Simulation summary

Task: estimate the DFT-r2SCAN result for an O atom (bonded to 2 In and 1 Zn; 3.62 Å from the defect) at interstitial H (charge -1; as a hydroxyl; nearest metals Zn at 2.3 Å, In at 2.6 Å, In at 2.7 Å, In at 2.8 Å and Ga at 2.9 Å) in InGaZnO4 in a low-density amorphous state at 4.75 g/cm³ (remark: not checked against measurements; a learned potential made the glass; metals trap two of the electrons, and in HSE06 such forms are almost never as stable as charge +1; includes a lasting rearrangement of the glass; without the cell's charged background, about 0.2 eV higher per unit of positive charge; with the core hole its sign may differ).
Answer: initial-state O 1s core-level shift (CLS) from the mean O binding energy in the defect-free film -0.33 eV and initial-state chemical shift of the O 1s XPS binding energy from the same atom's defect-free value 0.00 eV